Formula & System & Functional & Remark & Distance from Co to its nearest atom [Å] \\
\hline
an extra Co atom in amorphous Zr2Al2O7 & charge +1, mean over cells' lowest sites & r²SCAN & this method missed its lab check; a learned potential made the glass & 2.00 \\
an extra Co atom in amorphous LaAlO3 & charge +2, mean over cells' lowest sites & r²SCAN & this method missed its lab check; a learned potential made the glass & 1.96 \\
Co interstitial in a-Nb$_2$O$_5$ & in the +3 charge state, mean over the most stable site of each cell & r²SCAN & this method missed its lab check; a learned potential made the glass & 1.79 \\